crystal	space group	system	functional	remark	result	lab value
orthorhombic LuTiNO2	#24	-	r2SCAN	-	atomic volume 11.2 Å³/atom	-
tetragonal La2YSn	#123	-	PBEsol	-	near-Fermi-level density of states (DOS, window half-width ≈ 0.2 eV) 1.268 states/eV per atom; mean Fermi speed 3.018 10⁵ m/s; Hill shear modulus 30.54 GPa; E_VRH 76.05 GPa; elastic tensor component C11 75.93 GPa; elastic tensor component C12 27.81 GPa	-
orthorhombic Na2Li4AsSb	#25	-	TASK	-	calculated direct gap E_g,dir 1.808 eV	-
orthorhombic TiNbN2	#51	-	HSE06	without LO-TO splitting	maximum zone-center phonon frequency (no LO-TO splitting) 720 1/cm	-
rhombohedral La2CoSn	#160	-	BEEF-vdW	doubtful: the average over energy may be far from the value at the Fermi level itself, and can even change the other way	near-Fermi-level density of states (DOS, window half-width ≈ 0.2 eV) 0.989 states/eV per atom	-
chalcopyrite CdSiAs2	#122	-	r2SCAN	-	E_form -0.20 eV per atom	formation enthalpy = -74.5 kJ/mol
Sc3Pt2Au	P4/mmm	-	r2SCAN	-	near-Fermi-level density of states (DOS, window half-width ≈ 0.2 eV) 0.564 states/eV per atom	-
orthorhombic CsKTlTaSe4	#23	-	PBEsol	-	static relative permittivity 11.5	-
trigonal Ca2MgH6	#164	-	PBEsol	-	elastic tensor component C13 32.76 GPa; elastic tensor component C33 111.0 GPa; elastic tensor component C44 49.42 GPa; VRH Poisson's ratio 0.179; longitudinal sound speed in the polycrystalline material 7.500 km/s; aggregate shear-wave velocity V_S 4.688 km/s	-
Rb3KI4	Cmmm	-3% biaxial strain in the (001) plane	MACE-MPA-0 (machine-learned potential)	-	atomic volume 48.7 Å³/atom	-
monoclinic Sr2MgIn3	#8	-	AM05	-	atomic volume 29.5 Å³/atom	-
LaPdGeP	P4/nmm	-	rev-vdW-DF2	-	atomic volume 21.2 Å³/atom	-
cubic Sr6SnGeO2	#225	-	PBEsol	doubtful: the cell and its end members may not have kept one structure	excess enthalpy over a mechanical mixture of Pm-3m Sr3SnO and Pm-3m Sr3GeO 3.108 meV atom⁻¹	-
cubic NbVW2	#216	-	HSEsol	-	elastic tensor component C44 26.34 GPa; VRH Poisson's ratio 0.416; longitudinal sound speed in the polycrystalline material 4.913 km/s; aggregate shear-wave velocity V_S 1.862 km/s; Debye temperature derived from elastic moduli 253.8 K	-
trigonal TiReS3Se	#156	-	rVV10	-	elastic tensor component C13 10.38 GPa; elastic tensor component C33 70.77 GPa; elastic tensor component C44 10.57 GPa; largest atomic spin magnetic moment 0.222 μ_B; VRH Poisson's ratio 0.332	-
cubic NbNi5	#216	-	r2SCAN+rVV10	-	E_form -0.17 eV per atom	-